Calculated properties

[r2SCAN] MoV4 (0001) surface in R-3m, d_slab = 4.3 Å: surface energy γ = 3.00 J m-2
[HSE06] AlAsGa3N3 in Pm, V_{Ga}⁰ (site 1 of 6), calculated in a cell of 32 atoms: D(E) averaged from about 0.4 eV below to about 0.4 eV above E_F = 0.097 states/eV per atom
[r2SCAN] ordered Cd0.4Hg0.4Zn0.2S (1 0 0) surface in I-4m2, d_slab = 4.0 Å: ionization energy = 5.90 eV
[HSE06] AgCaLaTe3 (0 1 0) surface in P21/m, d_slab = 6.5 Å: computed min. direct gap = 1.336 eV
[HSE06] O3SrV (0 1 0) surface in P21/m, d_slab = 5.9 Å: computed bandgap = 3.30 eV
[vdW-DF3-opt1] ordered CsCuS0.5Se0.5 in Amm2: m_e* = 0.44 m₀
[BEEF-vdW] TiAl3-type Pt3V, Au_{Pt} (site 1 of 2), 1/24 substitution (remark: doubtful: it includes the strain energy of another functional's geometry): substitutional energy = 0.58 eV
[SevenNet-0 (machine-learned potential)] InGaN2 in Pm, Zn substituting for Ga (site 2 of 3), 1 in 6: substitutional energy = 1.71 eV
[r2SCAN] AlSe2Y4 (1 1 0) surface in Cmcm, d_slab = 7.6 Å: average distance from each atom to its closest neighbor = 2.796 angstrom, film thickness t from the outermost nuclear positions = 7.178 angstrom, min. internuclear distance = 2.747 angstrom
[rigid-ion Morse (force field)] O16Sn7Ti in C2: alloy formation enthalpy from the Pbcn parent compounds TiO2 and SnO2 = 2.520 meV/atom
[LDA] barium magnesium fluoride, thin film exposing the (010) face, roughly 7 Å in thickness, outermost F sites occupied by H: electron affinity = 2.52 eV
[r2SCAN] La4RuZn2 in C2/m, Co_{Ru}, 1/4 substitution: substitutional energy = 1.07 eV